DFT results

* C$_{17}$H$_{19}$N in P$\bar{1}$: r2SCAN+rVV10 n(C 2p) per atom summed over filled states 2.9, occupied C 2p band center relative to the valence band maximum -4.65 eV, n(H 1s) per atom summed over filled states 0.7, occupied H 1s band center relative to the valence band maximum -5.44 eV, n(N 2p) per atom summed over filled states 3.9, occupied N 2p band center relative to the valence band maximum -3.86 eV
* HfTiIr2Sb2 in Pm: r2SCAN meta-GGA n(Hf 5d) per atom summed over filled states 3.0, occupied Hf 5d band center relative to the valence band maximum -2.54 eV, n(Ti 3d) per atom summed over filled states 2.8, occupied Ti 3d band center relative to the valence band maximum -1.72 eV, n(Ir 5d) per atom summed over filled states 8.1, occupied Ir 5d band center relative to the valence band maximum -3.01 eV
* Ca$_2$Pt$_3$O$_8$ in C2/m: r2SCAN meta-GGA n(Pt 5d) per atom summed over filled states 7.6, occupied Pt 5d band center relative to the valence band maximum -3.89 eV, n(O 2p) per atom summed over filled states 5.0, occupied O 2p band center relative to the valence band maximum -3.82 eV
* Nd$_3$Rh$_4$Ge$_{13}$ in Pm$\bar{3}$n: r2SCAN meta-GGA n(Nd 5d) per atom summed over filled states 2.3, barycentre of the filled part of the Nd 5d band referenced to the Fermi energy -3.40 eV, n(Rh 4d) per atom summed over filled states 8.3, barycentre of the filled part of the Rh 4d band referenced to the Fermi energy -3.38 eV, n(Ge 4s) per atom summed over filled states 1.5, barycentre of the filled part of the Ge 4s band referenced to the Fermi energy -8.47 eV
* C$_{16}$H$_{16}$CuN$_2$O$_{10}$ in P$\bar{1}$: r2SCAN+rVV10 n(C 2p) per atom summed over filled states 2.6, occupied C 2p band center relative to the valence band maximum -5.59 eV, n(O 2p) per atom summed over filled states 4.5, occupied O 2p band center relative to the valence band maximum -4.48 eV
* C$_4$H$_8$N$_2$O$_2$S in P$\bar{1}$: r2SCAN+rVV10 n(C 2p) per atom summed over filled states 2.9, occupied C 2p band center relative to the valence band maximum -5.29 eV, n(H 1s) per atom summed over filled states 0.6, occupied H 1s band center relative to the valence band maximum -5.53 eV, n(O 2p) per atom summed over filled states 4.5, occupied O 2p band center relative to the valence band maximum -3.07 eV
* ordered Ba$_{0.5}$Ca$_{0.5}$Ag$_5$ in Pmmm: r2SCAN meta-GGA n(Ba 5p) per atom summed over filled states 6.0, barycentre of the filled part of the Ba 5p band referenced to the Fermi energy -14.15 eV, n(Ag 4d) per atom summed over filled states 9.9, barycentre of the filled part of the Ag 4d band referenced to the Fermi energy -4.91 eV
* TlIn$_3$Br$_8$ in C2/m: r2SCAN+rVV10 n(Tl 6s) per atom summed over filled states 2.0, occupied Tl 6s band center relative to the valence band maximum -3.64 eV, n(Tl 6p) per atom summed over filled states 0.7, n(In 5s) per atom summed over filled states 1.3, occupied In 5s band center relative to the valence band maximum -3.71 eV, n(In 5p) per atom summed over filled states 1.2
* Ba$_2$PmBiO$_6$ in C2/m: r2SCAN meta-GGA n(Bi 6p) per atom summed over filled states 1.1, occupied Bi 6p band center relative to the valence band maximum -3.36 eV, n(O 2p) per atom summed over filled states 5.1, occupied O 2p band center relative to the valence band maximum -1.25 eV
* Zr$_4$Co$_2$In$_3$Sn$_2$ in P2/m: r2SCAN meta-GGA n(Zr 4d) per atom summed over filled states 3.2, barycentre of the filled part of the Zr 4d band referenced to the Fermi energy -2.25 eV, n(Co 3d) per atom summed over filled states 7.8, barycentre of the filled part of the Co 3d band referenced to the Fermi energy -2.34 eV, n(In 5s) per atom summed over filled states 1.1, barycentre of the filled part of the In 5s band referenced to the Fermi energy -6.03 eV
* Ti$_4$TaRh$_5$ in P4/mmm: r2SCAN meta-GGA n(Ti 3d) per atom summed over filled states 2.7, barycentre of the filled part of the Ti 3d band referenced to the Fermi energy -2.68 eV, n(Ta 5d) per atom summed over filled states 3.9, barycentre of the filled part of the Ta 5d band referenced to the Fermi energy -2.57 eV, n(Rh 4d) per atom summed over filled states 8.3, barycentre of the filled part of the Rh 4d band referenced to the Fermi energy -3.45 eV
* CaYCr$_2$O$_8$ in F222: r2SCAN+U n(Y 4d) per atom summed over filled states 1.1, occupied Y 4d band center relative to the valence band maximum -4.95 eV, n(Cr 3d) per atom summed over filled states 3.9, occupied Cr 3d band center relative to the valence band maximum -5.80 eV, n(O 2p) per atom summed over filled states 4.8, occupied O 2p band center relative to the valence band maximum -4.42 eV
* CoSc$_2$TiO$_6$ in R3: r2SCAN+U n(Co 3d) per atom summed over filled states 7.2, occupied Co 3d band center relative to the valence band maximum -2.42 eV, n(Sc 3d) per atom summed over filled states 1.2, occupied Sc 3d band center relative to the valence band maximum -3.23 eV, n(Ti 3d) per atom summed over filled states 1.9, occupied Ti 3d band center relative to the valence band maximum -3.52 eV
* UB$_2$C in R$\bar{3}$m: r2SCAN meta-GGA n(C 2p) per atom summed over filled states 3.1, barycentre of the filled part of the C 2p band referenced to the Fermi energy -5.07 eV
* C$_{16}$H$_{13}$IN$_2$O in P$\bar{1}$: r2SCAN+rVV10 n(N 2p) per atom summed over filled states 3.5, occupied N 2p band center relative to the valence band maximum -3.88 eV, n(I 5p) per atom summed over filled states 4.9, occupied I 5p band center relative to the valence band maximum -1.57 eV
* TlWBr6 in C2/c: r2SCAN+U+rVV10 n(Tl 6s) per atom summed over filled states 2.0, occupied Tl 6s band center relative to the valence band maximum -3.31 eV, n(Tl 6p) per atom summed over filled states 0.9, n(W 5d) per atom summed over filled states 4.3, n(Br 4p) per atom summed over filled states 5.2, occupied Br 4p band center relative to the valence band maximum -2.08 eV